Simulation summary

Crystal, Case, Method, Remark, Result
amorphous Al2O3 with 7.2 OH/nm², "reaction [C2H5O]* + Mo(CO)6 → [C2H5O]Mo(CO)5* + CO at a full inhibitor layer of ethanol (bound by EtOH + OH* → C2H5O* + H2O; 5.4 per nm²), less one molecule per cell,, 1.11 nm² periodic slab, gas held at 10 Pa", transition-state theory on rev-vdW-DF2//r2SCAN+rVV10, not checked against measurements; one patch of a glass that a learned potential made; the slab has a lower form; with estimated vibrations, "kB T² d ln k/dT for the reaction from the adsorbed state at 250 °C 1.94 eV; common logarithm of the forward reaction rate coefficient (per second, from the adsorbed state) at 250 °C -5.6; base-10 logarithm of the reverse rate coefficient in s⁻¹ at 250 °C 6.7; log10 of the fraction of impinging molecules that react at 250 °C -17.7"
amorphous SiO2 with 4.1 OH/nm², "reaction [C4H11O2Si]* + Ru(tmm)(CO)3 → [C4H11O2Si]Ru(tmm)(CO)2* + CO (Ru(tmm)(CO)3 = tricarbonyl(trimethylenemethane)ruthenium) at a full inhibitor layer of butyltrihydroxysilane (bound by Si(nBu)(OH)3 + H* → SiC4H11O2* + H2O; 2.8 per nm²), 1.45 nm² periodic slab, gas held at 10 Pa", transition-state theory on optB88-vdW//r2SCAN+rVV10, not checked against measurements; an unconfirmed saddle; one patch of a glass that a learned potential made; the slab has a lower form; with estimated vibrations, "kB T² d ln k/dT for the reaction from the adsorbed state at 250 °C 1.54 eV; common logarithm of the forward reaction rate coefficient (per second, from the adsorbed state) at 250 °C -2.9; base-10 logarithm of the reverse rate coefficient in s⁻¹ at 250 °C 9.6; log10 of the fraction of impinging molecules that react at 250 °C -12.8"
clean Ru(0001) surface, "reaction Ru(EtCp)2 → C14H17Ru* + H* (by C-H scission; Ru(EtCp)2 = bis(ethylcyclopentadienyl)ruthenium) at a full inhibitor layer of trimethoxy(propyl)silane (bound by Si(nPr)(OMe)3 → SiC6H15O3* + ½ H2; 1.9 per nm²), 1.57 nm² periodic slab, gas held at 10 Pa", transition-state theory on optB88-vdW//r2SCAN+rVV10, not checked against measurements; an unconfirmed saddle; with estimated vibrations, "kB T² d ln k/dT for the reaction from the adsorbed state at 250 °C 1.97 eV; common logarithm of the forward reaction rate coefficient (per second, from the adsorbed state) at 250 °C -6.2; base-10 logarithm of the reverse rate coefficient in s⁻¹ at 250 °C 1.9; log10 of the fraction of impinging molecules that react at 250 °C -15.1"
clean W(110) surface, "reaction HfCl4 → HfCl3* + Cl* at a full inhibitor layer of hexanethiol (bound by HexSH → C6H13S* + ½ H2; 6.1 per nm²), less one molecule per cell,, 1.48 nm² periodic slab, gas held at 10 Pa", transition-state theory on r2SCAN+rVV10, "not checked against measurements; from a constrained structure, not a true saddle; the inhibitors move aside, over an unknown barrier; the reference layer relaxed to a lower form; the top may be a constrained point on the way into the layer; with estimated vibrations", "kB T² d ln k/dT for the reaction from the adsorbed state at 250 °C 1.64 eV; base-10 logarithm of the Arrhenius A factor for reaction from the adsorbed precursor state in s⁻¹ at 250 °C 12.1; common logarithm of the forward reaction rate coefficient (per second, from the adsorbed state) at 250 °C -3.7; base-10 logarithm of the reverse rate coefficient in s⁻¹ at 250 °C -6.0; log10 of the fraction of impinging molecules that react at 250 °C -16.7"